{"formula": "sulfur on the Ru sublattice at the Σ3 (112)[1-10] symmetric tilt grain boundary in RuAl with the CsCl structure", "case": "boundary loaded with 1.15 solute atoms per nm²", "xc": "LAK + Landauer transport", "remark": "the same calculation in r2SCAN missed its lab check on pure metals' clean boundaries; may not be converged", "specific resistance added to the clean boundary's [fΩ m²]": 0.278, "specific resistance [fΩ m²]": 0.975, "mean electron reflection probability [%]": 57.1, "Landauer conductance per area [×10¹⁵ S/m²]": 0.5855}
{"formula": "P-doped Σ5 (001) twist grain boundary of bcc Mo", "case": "replacing Mo, 2.01 solute atoms per nm²", "xc": "PBEsol + Landauer transport", "remark": "the same calculation in r2SCAN missed its lab check on pure metals' clean boundaries; the solute changed the boundary's structure; may not be converged", "specific resistance added to the clean boundary's [fΩ m²]": -0.030, "specific resistance [fΩ m²]": 1.04, "mean electron reflection probability [%]": 56.9, "Landauer conductance per area [×10¹⁵ S/m²]": 0.5482}
{"formula": "Cl-decorated Σ3(111)/[1-10] coherent twin GB in fcc-Cu", "case": "replacing Cu, 6.02 solute atoms per nm²", "xc": "PBEsol + Landauer transport", "remark": "the same calculation in r2SCAN missed its lab check on pure metals' clean boundaries; the solute hardly binds there; the solute's site lies off the boundary plane; the solute changed the boundary's structure; the solute may have parted the grains; may not be converged", "specific resistance added to the clean boundary's [fΩ m²]": 4.95, "specific resistance [fΩ m²]": 4.97, "mean electron reflection probability [%]": 84.7, "Landauer conductance per area [×10¹⁵ S/m²]": 0.1704}
{"formula": "interstitial O at the asymmetric 86° grain boundary (8 -9 1 5)/(4 -3 -1 -15) in hcp Ru", "case": "site ranked 136 of 143 from the most stable by a learned potential, 0.97 solute atoms per nm²", "xc": "LAK + Landauer transport", "remark": "the same calculation in r2SCAN missed its lab check on pure metals' clean boundaries", "specific resistance added to the clean boundary's [fΩ m²]": 0.030, "specific resistance [fΩ m²]": 0.852, "mean electron reflection probability (incident from the (8 -9 1 5) grain) [%]": 55.4, "mean electron reflection probability (incident from the (4 -3 -1 -15) grain) [%]": 61.3, "Landauer conductance per area [×10¹⁵ S/m²]": 0.6848}
{"formula": "symmetric (210)[001] tilt GB (Σ = 5) in L1_2-phase Al3Sc decorated with O interstitials", "case": "boundary loaded with 0.89 solute atoms per nm²", "xc": "r²SCAN + Landauer transport", "remark": "this method missed its lab check on pure metals' clean boundaries; may not be converged", "specific resistance added to the clean boundary's [fΩ m²]": 0.25, "specific resistance [fΩ m²]": 1.79, "mean electron reflection probability [%]": 50.7, "Landauer conductance per area [×10¹⁵ S/m²]": 0.2839}
{"formula": "B in an interstitial site of the Σ3 (112)[1-10] symmetric tilt boundary of CsCl-type NiAl", "case": "boundary loaded with 4.98 solute atoms per nm²", "xc": "r²SCAN + Landauer transport", "remark": "this method missed its lab check on pure metals' clean boundaries; may not be converged", "specific resistance added to the clean boundary's [fΩ m²]": 0.33, "specific resistance [fΩ m²]": 0.621, "mean electron reflection probability [%]": 39.4, "Landauer conductance per area [×10¹⁵ S/m²]": 0.6345}
{"formula": "fcc Ir Σ5 (210)[001] symmetric tilt grain boundary with Cu segregant", "case": "replacing Ir, 6.05 solute atoms per nm²", "xc": "r²SCAN + Landauer transport", "remark": "this method missed its lab check on pure metals' clean boundaries; may not be converged", "specific resistance added to the clean boundary's [fΩ m²]": 0.532, "specific resistance [fΩ m²]": 0.987, "mean electron reflection probability [%]": 66.9, "Landauer conductance per area [×10¹⁵ S/m²]": 0.6781}
{"formula": "H interstitial at the (101)[010] symmetric tilt GB of θ-CuAl2", "case": "boundary loaded with 4.34 solute atoms per nm²", "xc": "r²SCAN + Landauer transport", "remark": "this method missed its lab check on pure metals' clean boundaries; a lower structure of the clean boundary exists", "specific resistance added to the clean boundary's [fΩ m²]": 0.283, "specific resistance [fΩ m²]": 0.953, "mean electron reflection probability [%]": 48.2, "Landauer conductance per area [×10¹⁵ S/m²]": 0.5062}
{"formula": "P at the Σ9 (221)[1-10] symmetric tilt grain boundary in fcc Rh", "case": "interstitial, 4.62 solute atoms per nm²", "xc": "LAK + Landauer transport", "remark": "the same calculation in r2SCAN missed its lab check on pure metals' clean boundaries; may not be converged", "specific resistance added to the clean boundary's [fΩ m²]": 0.12, "specific resistance [fΩ m²]": 0.517, "mean electron reflection probability [%]": 54.0, "Landauer conductance per area [×10¹⁵ S/m²]": 1.046}